DFT results

| Crystal | Space group | System | Method | Remark | Result |
|---|---|---|---|---|---|
| gas-phase reaction Ti(NMe2)3(OMe) → TiH(NMe2)3 + HCHO | - | - | PBE0-D3(BJ) | - | magnitude of the imaginary frequency at the transition state 122 cm⁻¹; C-H distance of the breaking bond at the TS 1.956 angstrom; Ti-O distance of the breaking bond at the TS 2.972 angstrom; Ti···H separation in the TS structure for the nascent bond 1.780 angstrom |
| the aqueous cleavage of the Si-Si bond of Si(OH)F-Si on an edge of a ten-atom cage cut from silicon and capped with H, as on a (100) face (a cluster model of silicon) by water | - | 3 further explicit waters, in pure water, an alternative to the lowest path found, associative path | LC-ωPBE-D3(BJ)/SMD//B3LYP-D4 | this method missed its lab check | ΔG‡(25 °C, largest rise from reactants or any earlier minimum) 88.9 kJ mol⁻¹ |
| Si dangling bond (backed by two N and one O) with As in place of the Si near the interface of SiO2 on Si3N4 | - | 0.7 Å into the amorphous Si3N4 from interface 2 | HISS | one site in one model; the same calculation in HSE06 missed its lab check | defect level (0/-1) above E$_V$ of a-Si$_3$N$_4$ 3.06 eV; defect level (-1/-2) above E$_V$ of a-Si$_3$N$_4$ 4.22 eV |
| Hf adatom on substrate-free graphene with a 5/7-ring tilt grain boundary of misorientation 21.8° | - | - | rev-vdW-DF2 on r2SCAN+rVV10 geometries | the same calculation in r2SCAN+rVV10 missed its lab check | depth of the deepest binding site below the free-atom energy (positive if bound) 2.59 eV; transition-state energy relative to the isolated atom, for passage through the sheet 1.65 eV; energy of the most strongly bound site measured from the adatom state on the pristine sheet -0.97 eV; energy of the penetration transition state referenced to the adatom on the pristine sheet 3.27 eV |
| amorphous Ga-Zn mixed oxide with a molar Ga-to-Zn ratio of 1:2 | - | H atom (of a hydroxyl; nearest O at 0.970 and 2.29 Å; its O has Zn at 2.00 Å (which has 4 O), Zn at 2.06 Å (4 O), Zn at 2.08 Å (4 O)) at interstitial H (charge -1; as a hydroxyl; nearest metals Zn at 2.4 Å, Ga at 2.5 Å, Zn at 2.5 Å, Zn at 2.5 Å and Ga at 3.0 Å) | r²SCAN | such values missed their lab check, which had only other elements; a learned potential made the glass; metals trap two of the electrons, and in HSE06 such forms are almost never as stable as charge +1 | ²H quadrupole coupling constant C_Q 0.287 MHz; electric field gradient asymmetry parameter 0.04 |
| amorphous SiO2 with 4.1 OH per nm² | - | reaction Ru(tmm)(CO)3 → Ru(tmm)(CO)2* + CO (Ru(tmm)(CO)3 = tricarbonyl(trimethylenemethane)ruthenium) at a full inhibitor layer of (tert-butyl)(dimethylamino)dimethylsilane (bound by SiMe2(tBu)(NMe2) + H* → SiC6H15* + C2H7N; 2.1 per nm²), 1.45 nm² cell, gas at 10 Pa | transition-state theory on ωB97M-V//r2SCAN+rVV10 | not checked against measurements; from a constrained structure, not a true saddle; one patch of a glass that a learned potential made; the slab has a lower form; with estimated vibrations | log10 of the net rate per site in s⁻¹ at 150 °C, ignoring competing reactions -16.1; log10 of the net rate per site in s⁻¹ at 250 °C, ignoring competing reactions -13.4; log10 of the net rate per site in s⁻¹ at 350 °C, ignoring competing reactions -11.5 |
| rutile-structured TiO$_2$ with Ti-site Zr substitution (1 in 8 f.u.) | - | (001) film at -2% biaxial strain, space group C2/m, the ideal rutile cell's axes a ≤ b | PBEsol on r2SCAN+rVV10 geometries | not checked against measurements | mean Z*$_{aa}$(Ti) 6.27 e; avg. Ti Born effective charge (BEC, bb component) 6.27 e; average dynamical effective charge of titanium in the c direction 7.35 e; mean Z*$_{aa}$(Zr) 6.17 e; avg. Zr Born effective charge (BEC, bb component) 6.17 e; average dynamical effective charge of zirconium in the c direction 7.07 e |
| InGaZnO$_4$ in a low-density amorphous state at 5.53 g/cm³ | - | O atom (bonded to 1 In, 2 Ga and 1 Zn; 3.91 Å from the defect) at an O vacancy (charge 0; the missing O was bonded to 2 In and 1 Zn; nearest metals In at 1.6 Å, In at 1.9 Å, Zn at 3.4 Å, Zn at 3.4 Å and Zn at 3.5 Å) | HSE06 on r2SCAN geometries | such values missed their lab check; a learned potential made the glass | ¹⁷O quadrupole coupling C_Q (eQV_zz/h) 3.78 MHz |
| H/Ge(110) | - | reaction Si2H6(g) + H* → SiH3* + SiH4(g) (exchange with a surface group; the molecule's Si atom gives one of its own H atoms to the leaving group, and takes the surface's) at a surface Ge atom, 1.36 nm² cell | RPBE//r2SCAN+rVV10 | not checked against measurements | adsorption energy before reaction (negative if bound) 0.15 eV; reaction energy from separated reactants to separated products -0.06 eV; reaction energy ΔE, separated reactants → adsorbed products (before desorption) 0.04 eV; E$_{des}$ (product) -0.10 eV |
| Si dangling bond (backed by three O) near the interface of nitrided SiO2 on Si0.75Ge0.25(110) strained to Si | - | 6.1 Å into the amorphous SiO2 from interface 1, total charge 0, reaction: Si• + H2 → Si-H + H | HISS | one path at one site in one model; the same calculation in HSE06 missed its lab check | IS energy referenced to the separated reactants, neutral dangling bond and gas-phase H$_2$ 0.02 eV; transition-state energy relative to the isolated neutral dangling bond and gas-phase H$_2$ 0.48 eV; E$_{FS}$ relative to neutral DB + H$_2$(g) 0.27 eV; E(separated products) − E(separated reactants) 0.24 eV |
| hydroxylated monoclinic HfO2(-111), with 2.3 terminal OH and 2.3 bridging OH per nm² | - | surface Hf atom (bonded to 6 O, and to N of the adsorbate; 1.8 Å below the adsorbate-free surface's top heavy atom) beside intact adsorbed trisilylamine, coverage 0.76 per nm² | HSE06 ΔSCF on r2SCAN+rVV10 geometries | its lab check passed, but had no case like this; its calibration, in a metal, may not carry over; less sure for a transition metal in a compound | Hf 4f7/2 XPS binding energy referred to the vacuum level of the surface before adsorption and calibrated to a single measured peak 21.32 eV |
| β-Si$_3$N$_4$ | - | germanium atom occupying a nitrogen lattice site, on the N site with 3 Si neighbours at a mean 1.74 Å, net spin 1 μB at charge 0 and 0 μB at charge -1, in a metastable form at charge 0 | DD-r2SCAN | one charge is never the lowest (negative U); it has rearranged away from the named sites; one vibration describes it poorly; such barriers missed their lab check, and real ones can be far lower | Marcus electron-capture barrier, q = 0 1.29 eV |
| reaction Ti(N(CH3)2)2(NH)Cl2* → Ti(N(CH3)2)2(NH)Cl* + Cl* on N/Ti-terminated TiN(100) | - | - | RPBE//rev-vdW-DF2 | this method puts whole depositions too far uphill | ΔE$_r$ (each adsorbed species calculated separately) -0.28 eV |
| the Σ77 (645)[11-2] symmetric tilt grain boundary in CsCl-type NiAl | - | - | PBEsol + Landauer transport | the same calculation in r2SCAN missed its lab check on pure metals' clean boundaries; a lower structure may exist | areal resistance 0.626 fΩ m²; electron reflection coefficient R (mean) 40.2 %; specific Landauer conductance (per unit area) 0.6428 ×10¹⁵ S/m² |
| pair of neutral Ar and Cr atoms in vacuum | - | lowest electronic state found, the interaction energy over the bare nuclei's repulsion | scalar-relativistic r2SCAN | not checked against measurements | screening function of the repulsive pair potential at 1.8 Å 0.00109; screening function of the repulsive pair potential at 2 Å 0.000559; screening function of the repulsive pair potential at 2.2 Å 0.000296; screening function of the repulsive pair potential at 2.4 Å 0.000164; screening function of the repulsive pair potential at 2.6 Å 9.38e-05; screening function of the repulsive pair potential at 2.8 Å 5.41e-05 |
| wurtzite GaN | P6$_3$mc | silicon atom occupying a gallium lattice site paired with a vacant gallium site, charge -1, spin 1/2, about C1 symmetry, nucleus: N with 3 Ga at 1.92 to 1.93 Å, with the most spin | HSE06 | - | p contribution to the site's PAW-sphere spin magnetisation 0.544 electrons |
| electron ionization of gaseous RhH with loss of a neutral hydrogen atom to leave Rh⁺ + 2e⁻ | - | - | ωB97M-V//ωB97X-D3(BJ) | not checked against measurements; an atom's spin-orbit lowering may be too small | E$_{th}$ (thermochemical, 0 K) 10.09 eV |
| reaction of adsorbed TiHCl$_3$ with adsorbed H to give adsorbed TiCl$_3$ and adsorbed H$_2$ on Al-terminated γ-TiAl(110) | - | - | optB88-vdW//rev-vdW-DF2 | the same calculation in rev-vdW-DF2 missed its lab check; the saddle is only one stage's, and another may be higher; DFT didn't follow the whole path | activation energy relative to the separately adsorbed reactants 1.47 eV |
| dangling bond of Ge3≡Ge• type near the Ge(001)/GeO$_2$ interface | - | 1.5 Å into the Ge from interface 2, total charge 0, reaction: Ge• + H2O → Ge-OH + H | RPBE | one path at one site in one model; the released atom ends up bonded, not free; an end point may not be fully relaxed; the path dips below its end; not checked against measurements | reaction energy, ΔE 1.07 eV |
| gas-phase reaction Al(EtCp)3 → Al(EtCp)2 + EtCp | - | - | ωB97M(2)//PBE0-D3(BJ) | not checked against measurements | BDE_298 274.9 kJ mol⁻¹ |
| S-doped GaN (P63mc, 2.08% of N sites substituted, 9.2×10²⁰ cm⁻³) | - | periodic array of neutral dopants, at the undoped r2SCAN lattice | r²SCAN | not checked against measurements | SOC-induced change in E$_F$ − E$_{CBM}$ (undoped host, rigid-band approximation, same electron concentration) 0.000 eV |
| reaction RuO(EtCp)* → Ru(EtCp)* + O* on Ru(10-15) | - | - | r2SCAN+rVV10//rev-vdW-DF2 | this method puts whole depositions too far uphill | ΔE$_r$ (each adsorbed species calculated separately) -0.88 eV |
| a free-standing (111) film of 4 cation layers cut from monoclinic (P21/c) ZrO2 | - | bare | one-shot HSE06 on r2SCAN+rVV10 orbitals and geometries | not checked against measurements; the k-mesh can miss a band edge | EA (bulk band edge, mean of both faces) 2.65 eV |
| gaseous ReCl | - | - | PBE0-D3(BJ) | a ground state's spin is unsure | molecular dipole 2.43 D; E$_{HOMO}$ -5.49 eV; theoretical frontier orbital energy gap 2.19 eV; zero-point vibrational correction 2.5 kJ mol⁻¹; standard molar entropy at 298 K 264 J/(mol K); harmonic IR peak position of the most intense band 424 cm⁻¹ |
| wurtzite AlN containing 4.17 at.% lutetium relative to total cations | - | stress-free, one quasi-random Al46Lu2N48 cell, uniform polarization reversal through the layered hexagonal structure | r2SCAN+rVV10 | - | volume per cation at the transition state 20.04 Å³; axial ratio c/a at the transition state 1.298; theoretical VBM–CBM gap (at the transition state) 3.7 eV |
| clean RuAl(110) surface | - | surface Ru atom (bonded to 6 Al and 4 Ru, and to N of the adsorbate; 0.2 Å above the adsorbate-free surface's top heavy atom) beside reacted N2O (split into N2 (on Ru) and O (on Al and Ru)), coverage 1.00 per nm² | r2SCAN+rVV10 | other products may be lower | shortest Ru–Al bond length 2.49 angstrom; d$_{max}$(Ru–Al) 2.70 angstrom; shortest Ru-Ru bond distance 3.01 angstrom; longest Ru–Ru bond 3.12 angstrom; surface–adsorbate Ru–N bond length 1.96 angstrom |
| hydroxylated α-Al$_2$O$_3$ substrate, (0001) face, bridging OH site density 15.3 nm⁻² | - | reaction O-H* + SiH2(NEt2)2 → O-SiH2(NEt2)* + HNEt2 (first ligand exchange), 1.37 nm² cell | ωB97M-V//r2SCAN+rVV10 | r2SCAN+rVV10 missed its lab check on barriers | activation energy from the adsorbed state 0.77 eV; transition state energy with respect to the isolated reactants -0.09 eV; activation energy of the reverse reaction starting from the adsorbed products 1.39 eV; maximum uphill energy along the full pathway through desorption, from any state to any later one 0.77 eV |
| lone rhenium adatom on suspended monolayer graphene with a single C vacancy whose 3 bordering atoms are all nitrogen substitutionals | - | - | RPBE on r2SCAN+rVV10 geometries | not checked against measurements; a trap on the path costs more to leave; leaving the opening costs more | out-of-plane migration barrier through the layer from the landing site 2.10 eV |
| amorphous mixed oxide of indium, gallium and zinc in the atomic proportions 2:3:1 | - | O atom (bonded to 2 In and 1 Zn at 1.85 to 2.14 Å), defect-free, quenched sample 1 | r²SCAN | such values missed their lab check; a learned potential made the glass | ¹⁷O quadrupole coupling C_Q (eQV_zz/h) 3.13 MHz; electric field gradient asymmetry parameter 0.33 |
| reaction IrF(CO)$_2$(g) + e⁻ → IrF(CO)⁻(g) + CO(g) | - | - | PBE0-D3(BJ)//ωB97X-D3(BJ) | not checked against measurements | E$_{th}$ (thermochemical, 0 K) -0.29 eV |
| gas-phase ion-pair formation e⁻ + AlCl2(StBu) → AlCl2⁻ + StBu⁺ (rearranged) + e⁻ | - | - | r2SCAN-D4//ωB97X-D3(BJ) | not checked against measurements | E$_{th}$ (thermochemical, 0 K) 7.83 eV |
| wurtzite AlN | - | platinum interstitial migration, path: the lowest for long-range travel within one plane, charge 0 | r²SCAN | not checked against measurements | E$_m$ 1.33 eV; ΔV$_m$ (> 0 if the migration barrier rises under compression) 2.9 Å³; strain derivative of the migration barrier for biaxial strain in the (001) plane (tensile positive) 13 meV/%; lowest (signed) strain coefficient of the migration energy among orientations, under uniaxial tension along [100] -1 meV/%; max. dE_m/dε over orientations (uniaxial stress ∥ [100], tensile ε > 0) 7 meV/% |